According to DFT-LDA, TiTe2 (space group P63mc) (+4.5% biaxial strain in the (0001) plane, other dimensions held) has a density of states within about 0.2 eV of the Fermi level of 0.535 states/eV per atom, an energy relative to the unstrained cell of 33.41 meV/atom and a mean in-plane stress, positive in tension of 4.213 GPa.
According to HSE, AlGaHgSc (space group Pmmm, orthorhombic) (remark: without LO-TO splitting) has a highest zone-center phonon of 283 cm⁻¹.
According to HSE, ordered Si0.5Ge2.5N4 (space group Cc, monoclinic) (remark: doubtful: it includes the strain energy of another functional's geometry) has an energy of mixing from Si3N4 and Ge3N4 in the P31c structure of 0.749 meV/atom.
According to r²SCAN, ordered Zr0.5Ti0.5Ta5 (space group C2/m, monoclinic) has a bulk modulus of 179 GPa.
According to r²SCAN, PtCuSrGe2 (space group I-4m2, tetragonal) has a theoretical band gap of 0.00 eV.
At the HSE level, RuLaBa2O6 (space group P-1, triclinic) ((100) biaxial strain, ε = -0.5%) (remark: not the ground state) shows a lattice constant a of 6.012 Å, a lattice constant b of 5.978 Å, a lattice constant c of 6.009 Å, a density of 6.561 g/cm³, a mean distance to the nearest neighbour of 2.144 Å and a shortest distance from Ba to its first shell of neighbours of 2.734 Å.
According to GGA-PBEsol, GaAg2EuGe (space group I4mm, tetragonal) has a density of states within about 0.2 eV of the Fermi level of 1.555 states/eV per atom, a spin polarisation near the Fermi level of 74.55 %, a shear modulus (Hill average) of 33.03 GPa, a Young's modulus (Hill average) of 86.86 GPa, an elastic constant C11 of 122.3 GPa and an elastic constant C12 of 34.69 GPa.
According to GGA-PBEsol, Gd5ScTeO12 (space group P1) has a formation energy of -3.12 eV per atom.
According to HSE, In2BP3 (space group I-4m2, tetragonal) ((001) biaxial strain, ε = -1.2%) has a theoretical smallest direct gap of 0.986 eV.
According to r²SCAN, PbCdBr6 (space group R-3, rhombohedral) has a hole mass (harmonic mean over directions) of 0.624 m_e.
At the r²SCAN level, Tl2VF6 (space group Fm-3m) shows a magnetic moment of 0.11 μB per atom.
At the PET-OMat-S (machine-learned potential) level, Au3Na2KSbP (space group R3m, rhombohedral) ((0001) biaxial strain, ε = -1.6%) shows a lowest optical phonon at the zone centre (negative if imaginary) of 36.09 cm⁻¹.